First-principles data

| Crystal | Symmetry | System | Method | Remark | Electron affinity [eV] | experiment |
|---|---|---|---|---|---|---|
| Ruddlesden–Popper Ba<sub>3</sub>Sn<sub>2</sub>O<sub>7</sub>(112) surface | - | outermost layer a half layer of BaO, subsurface Sn, from the bulk band edges | DFT (r2SCAN) | - | 2.75 | - |
| SrV<sub>2</sub>O<sub>6</sub>(100) surface | C2/c | outermost layer a half layer of O, subsurface O, V, a half layer of O and Sr, from the bulk band edges | DFT (r2SCAN) | - | 5.18 | - |
| ordered Cd<sub>0.8</sub>Zn<sub>0.2</sub>Se(01-120) surface | R3m | outermost layer Cd<sub>4</sub>ZnSe<sub>5</sub>, subsurface Cd<sub>4</sub>ZnSe<sub>5</sub>, from the bulk band edges | hybrid DFT (HSE06) | - | 4.68 | - |
| C<sub>14</sub>H<sub>10</sub>Li<sub>2</sub>O<sub>6</sub>(001) surface | P2<sub>1</sub>/c | outermost layer H, subsurface H, H and O, from the bulk band edges | hybrid DFT (HSE06) | - | 3.22 | - |
| orthorhombic-I HfO<sub>2</sub>(001) surface | - | outermost layer O, subsurface O and Hf, from the bulk band edges | hybrid DFT (HSE06) | - | 3.16 | HfO2 (phase not stated): electron affinity 2.5 eV |
| BaSrAg<sub>2</sub>P<sub>2</sub>(10-12) surface | P-3m1 | outermost layer P, subsurface Ag, from the bulk band edges | hybrid DFT (HSE06) | - | 2.32 | - |
| Ba2Ru7O18 | P-1 | (001) surface, ending in O over Ba, from the bulk band edges | hybrid DFT (HSE06) | - | 4.31 | - |
| β-B<sub>2</sub>O<sub>3</sub>(100) surface | Cmc2<sub>1</sub> | outermost layer O, subsurface B, from the bulk band edges | hybrid DFT (HSE06) | - | -0.35 | - |
| Ti<sub>2</sub>Pt<sub>2</sub>GaBi(112) surface | I-42d | outermost layer a half layer of Ti, subsurface Ti and Pt, from the bulk band edges | hybrid DFT (HSE06) | - | 2.59 | - |
| anti-Ruddlesden–Popper Ca<sub>4</sub>As<sub>2</sub>O(001) surface | I4/mmm | outermost layer Ca, subsurface As, from the bulk band edges | hybrid DFT (HSE06) | - | 2.01 | - |
| Ca<sub>4</sub>NiO<sub>6</sub>(11-20) surface | R-3c | outermost layer 2 Ca, subsurface 2 O, from the bulk band edges | hybrid DFT (HSE06) | - | 2.10 | - |
| FeCrO3 | R-3 | (01-12) surface, ending in 2 O over Fe, from the bulk band edges | hybrid DFT (HSE06) | - | 3.70 | - |
| MgHf<sub>2</sub>O<sub>5</sub>(110) surface | Cmcm | outermost layer 2 O, subsurface O, from the bulk band edges | DFT (r2SCAN) | - | 1.58 | - |
| Fe(TeO<sub>3</sub>)F(011) surface | P2<sub>1</sub>/c | outermost layer F, subsurface F and TeO, from the bulk band edges | r2SCAN+U | - | 5.43 | - |
| La<sub>3</sub>SbO<sub>7</sub>(001) surface | Cmcm | outermost layer 2 O, subsurface LaSb, from the bulk band edges | DFT (r2SCAN) | - | 2.42 | - |
| MgS(01-12) surface | R3m | outermost layer a half layer of Mg, subsurface S, Mg, S and Mg, from the bulk band edges | hybrid DFT (HSE06) | - | 3.19 | - |
| Cs<sub>3</sub>B<sub>6</sub>H<sub>12</sub>Se<sub>4</sub>Br(10-10) surface | P6<sub>3</sub>mc | outermost layer 2 H, subsurface Se, B, a half layer of H, B<sub>2</sub>H<sub>2</sub> and Se, from the bulk band edges | hybrid DFT (HSE06) | - | 1.54 | - |
| monoclinic PrAl3(BO3)4 | - | (11-1)-oriented surface, top layer O, then 2 O, from the bulk band edges | hybrid DFT (HSE06) | 4f levels left out | 1.43 | - |
| In<sub>2</sub>GeSe<sub>4</sub>(100) surface | C2/m | outermost layer a half layer of Ge, subsurface Se, from the bulk band edges | r2SCAN+rVV10 | - | 4.62 | - |
| Ag<sub>2</sub>MgGeS<sub>4</sub>(112) surface | I-4 | outermost layer S, subsurface Ag<sub>2</sub>MgGe, from the bulk band edges | DFT (r2SCAN) | - | 5.24 | - |
| Ba<sub>3</sub>Zn<sub>5</sub>In<sub>2</sub>O<sub>11</sub>(110) surface | F-43m | outermost layer ZnO<sub>2</sub> (out of Zn<sub>3</sub>InO<sub>6</sub>), subsurface 2 Ba, O, Zn<sub>2</sub>InO<sub>4</sub> (out of Zn<sub>3</sub>InO<sub>6</sub>) and Ba<sub>2</sub>Zn<sub>4</sub>In<sub>2</sub>O<sub>8</sub>, from the bulk band edges | hybrid DFT (HSE06) | - | 2.70 | - |
| apatite-type Sr<sub>5</sub>(PO<sub>4</sub>)<sub>3</sub>F(10-11) surface | - | outermost layer a half layer of O, subsurface Sr, a half layer of O and O, from the bulk band edges | DFT (r2SCAN) | - | -0.14 | - |
| huntite-type HoAl<sub>3</sub>(BO<sub>3</sub>)<sub>4</sub>(10-11) surface | - | outermost layer O, subsurface O and Al, from the bulk band edges | hybrid DFT (HSE06) | 4f levels left out | 1.42 | - |
| AgCuGa2Se4 | I-4 | (110) surface, ending in Se over CuGa, from the bulk band edges | hybrid DFT (HSE06) | - | 4.54 | - |